First-principles data

When a F_i center in MgHgZn2Se4 (I-42m) is calculated with r2SCAN+rVV10 (remark: may include the filling of a band), the binding energy of one added F atom is 1.96 eV.

We ran DFT-r2SCAN on a F_i center in TaGe (P213) and found that its binding energy of one added F atom is 0.98 eV, its volume that one added F atom takes up is 10.0 Å³ and its change of the cell's net moment with one F atom added is 0.00 μB.

We ran DFT-r2SCAN on interstitial F in Hf2Ta2C3 (C2/m) and found that its binding energy of one added F atom is 2.32 eV, its volume that one added F atom takes up is 5.6 Å³ and its change of the cell's net moment with one F atom added is 0.00 μB.

We ran revTPSS on a F_i center in BaPtSi2 (Pmmn) and found that its binding energy of one added F atom is 3.80 eV, its volume that one added F atom takes up is 8.1 Å³ and its change of the cell's net moment with one F atom added is 0.00 μB.

We ran DFT-r2SCAN on a F_i center in Hf5N4 (R-3m) and found that its binding energy of one added F atom is 2.94 eV, its volume that one added F atom takes up is 9.2 Å³ and its change of the cell's net moment with one F atom added is 0.00 μB.

We ran DFT-r2SCAN on a F_i center in Ta3GaC (Cmcm) and found that its binding energy of one added F atom is 1.43 eV, its volume that one added F atom takes up is 7.7 Å³ and its change of the cell's net moment with one F atom added is 0.00 μB.

When a F_i center in Y3Ni19B10 (C2/m) is calculated with DFT-r2SCAN, the binding energy of one added F atom is 2.14 eV, the volume that one added F atom takes up is 8.4 Å³ and the change of the cell's net moment with one F atom added is 0.00 μB.

When a F_i center in monoclinic CoGe (C2/m) is calculated with DFT-r2SCAN, the binding energy of one added F atom is 1.14 eV, the volume that one added F atom takes up is 11.9 Å³ and the change of the cell's net moment with one F atom added is 0.52 μB.

When a F_i center in AgCu2SbTe4 (I-42m) is calculated with r2SCAN+rVV10, the binding energy of one added F atom is 2.50 eV, the volume that one added F atom takes up is 2.8 Å³ and the change of the cell's net moment with one F atom added is 0.00 μB.

We ran DFT-r2SCAN on interstitial F in Hf2Ti3Si4 (P21/c) and found that its binding energy of one added F atom is 2.15 eV, its volume that one added F atom takes up is 9.8 Å³ and its change of the cell's net moment with one F atom added is 0.00 μB.

When interstitial F in Hf3Zn3N (Fd-3m) is calculated with DFT-r2SCAN, the binding energy of one added F atom is 3.01 eV, the volume that one added F atom takes up is 1.4 Å³ and the change of the cell's net moment with one F atom added is 0.00 μB.

When a F_i center in Sc6IrO12 (R-3) is calculated with DFT-r2SCAN (remark: with the framework broken), the binding energy of one added F atom is 0.76 eV.

We ran DFT-r2SCAN on a F_i center in AlZr4N3 (P63/mmc) and found that its binding energy of one added F atom is 3.46 eV, its volume that one added F atom takes up is 3.6 Å³ and its change of the cell's net moment with one F atom added is 0.00 μB.

We ran DFT-r2SCAN on a F_i center in Ti5Si (R32) and found that its binding energy of one added F atom is 3.47 eV, its volume that one added F atom takes up is 22.7 Å³ and its change of the cell's net moment with one F atom added is 0.02 μB.

We ran DFT-r2SCAN on interstitial F in Ni2VGa (Fm-3m) (remark: with the framework broken) and found that its binding energy of one added F atom is 0.39 eV.

When a F_i center in GdYO2 (P63/mmc) is calculated with DFT-r2SCAN (remark: with one O atom pushed out of its site, with the framework broken), the binding energy of one added F atom is 5.47 eV.